Computed values

Calculations on orthorhombic WTaS₄ (Pmmn) with r2SCAN+D3(BJ) yield an electronic DOS in a window of about ±0.4 eV centered on the Fermi energy of 0.396 states/eV per atom.

With r2SCAN, we obtain for a neutral O interstitial in FeCo14Ge (P4/mmm) (32-atom cell) an electronic DOS in a window of about ±0.4 eV centered on the Fermi energy of 0.794 states/eV per atom, an electron spin polarization in an energy window around EF of -64.53 %, a net spin magnetization integrated over the cell of 53.34 μ_B and a largest on-site spin moment of 2.781 μ_B.

Calculations on the point defect Mn_{Pt}⁰ in tetragonal Pt₂MnZr (P4/mmm) (32-atom cell) with r2SCAN yield an electronic DOS in a window of about ±0.4 eV centered on the Fermi energy of 0.540 states/eV per atom, an electron spin polarization in an energy window around EF of -67.61 %, a net spin magnetization integrated over the cell of 26.62 μ_B and a largest on-site spin moment of 3.626 μ_B.

Calculations on Se substituting for S (site 4 of 4) in Nb6InS8 (P3) (12.5% Se) with HSEsol yield an electronic DOS in a window of about ±0.4 eV centered on the Fermi energy of 0.182 states/eV per atom.